Simulation summary

* wurtzite AlN with Hf on 6.25% of the cation sites and compensating vacancies on 2.08% of the cation sites, (0001) film at -2% biaxial strain, one quasi-random Al44Hf3N48 cell: r²SCAN+rVV10 (remark: this method missed its lab check) square of the thickness-mode electromechanical coupling factor k_t 4.8 %
* wurtzite AlN with 27.1% Sc on the cation sublattice, (0001) film, biaxial strain ε = -1%, one quasi-random cation arrangement in an Al35Sc13N48 cell: DFT-LDA (remark: the same calculation in r2SCAN+rVV10 missed its lab check) square of the thickness-mode electromechanical coupling factor k_t 14.6 %
* wurtzite GaN with 8.33% Lu on the cation sublattice, σ = 0, single SQS configuration, Ga44Lu4N48: DFT (PBEsol) (remark: not checked against measurements) square of the thickness-mode electromechanical coupling factor k_t 2.8 %
* wurtzite AlN with 16.7% B on the cation sublattice, (0001) film, biaxial strain ε = +2%, one quasi-random cation arrangement in an Al40B8N48 cell: r²SCAN+rVV10 (remark: this method missed its lab check) square of the thickness-mode electromechanical coupling factor k_t 9.4 %
* wurtzite AlN co-doped with Zn (8.33% of cation sites) and Zr (8.33% of cation sites), (0001) film, biaxial strain ε = -1%, one quasi-random cation arrangement in an Al40Zn4Zr4N48 cell: DFT (PBEsol) (remark: the same calculation in r2SCAN+rVV10 missed its lab check) square of the thickness-mode electromechanical coupling factor k_t 7.3 %
* wurtzite AlN with Zn on 8.33% of the cation sites and Ta on 4.17% of the cation sites, stress-free, one quasi-random Al42Zn4Ta2N48 cell: DFT-LDA (remark: the same calculation in r2SCAN+rVV10 missed its lab check) square of the thickness-mode electromechanical coupling factor k_t 9.0 %
* wurtzite GaN with 8.33% Gd on the cation sublattice, (0001) film, biaxial strain ε = +2%, one quasi-random cation arrangement in a Ga44Gd4N48 cell: DFT (PBEsol) (remark: not checked against measurements) square of the thickness-mode electromechanical coupling factor k_t 5.2 %
* wurtzite GaN co-doped with Zn (33.3% of cation sites) and Nb (16.7% of cation sites), σ = 0, single SQS configuration, Ga24Zn16Nb8N48: r²SCAN+rVV10 (remark: not checked against measurements) square of the thickness-mode electromechanical coupling factor k_t 5.9 %